Simulation summary

r2SCAN predicts that BaIn2 (space group Fd-3m) has an electron-phonon mass enhancement parameter λ of 0.669 and a conduction-electron mean free path at 300 K of 5.178 nm. PBEsol gives Rb3LuBr6 (space group R-3) an elastic stiffness constant C33 of 13.96 GPa, an elastic stiffness constant C44 of 4.24 GPa, a ν_VRH of 0.350, a longitudinal sound velocity v_l (polycrystalline) of 2.142 km s⁻¹, a speed of sound (shear waves, polycrystal) of 1.030 km s⁻¹ and a Debye temperature (elastic) of 101.5 K.